compound; space group; system; functional; remark; luminescence band width at 0 K for capture of a hole by the defect with charge -3 [eV]
monoclinic HfO2; P21/c; C on O's site next to interstitial H, on the O site with 4 Hf neighbours at a mean 2.20 Å, net spin 1 μB at charge -2 and 0 μB at charge -3; r2SCAN; "one charge is never the lowest (negative U); the pair isn't bound at some charges; the host also self-traps holes; such values missed their lab check"; 0.47